Calculated properties

PET-OMat-S (machine-learned potential) predicts that ZrTiSi2 (Pmn21) (+2% biaxial strain in the (010) plane) has an energy relative to the unstrained cell of 10.22 meV/atom and a mean in-plane stress, positive in tension of 5.038 GPa.

SevenNet-0 (machine-learned potential) predicts that GaAlN2 (P3m1) (-3% biaxial strain in (0001), no Poisson relaxation) has an energy relative to the unstrained cell of 32.06 meV/atom and a mean in-plane stress, positive in tension of -16.32 GPa.

PET-OMat-S (machine-learned potential) predicts that In3Al4P3As4 (R3m) (ε_[0001] = -1.6%, uniaxial) has an energy relative to the unstrained cell of 2.197 meV/atom and a uniaxial stress, positive in tension of -1.783 GPa.

SevenNet-l3i5 (machine-learned potential) gives SbFeO3 (R3m) (ε_[0001] = +0.75%, uniaxial) an energy relative to the unstrained cell of 0.239 meV/atom and a uniaxial stress, positive in tension of 0.746 GPa.

GGA-PBEsol gives GaAlP2 (R3m) (-4.5% biaxial strain in (0001), no Poisson relaxation) an energy relative to the unstrained cell of 54.01 meV/atom and a mean in-plane stress, positive in tension of -10.12 GPa.

PET-OMAD-S (machine-learned potential) predicts that Sr2Nb2O7 (Cmc21) (-1.5% biaxial strain in the (100) plane) has an energy relative to the unstrained cell of 2.971 meV/atom and a mean in-plane stress, positive in tension of -2.391 GPa.

GGA-PBE gives SrPbTi2O6 (I-42m) (+3% [001] uniaxial strain, lateral dimensions fixed) an energy relative to the unstrained cell of 9.071 meV/atom and a uniaxial stress, positive in tension of 7.470 GPa.

PET-OMat-S+D3(BJ) (machine-learned potential) gives a sheet of BiSb3S3Te3 (+6% biaxial strain in its plane) an energy relative to the unstrained cell of 41.51 meV/atom and a mean in-plane stress, positive in tension of 3.256 N/m.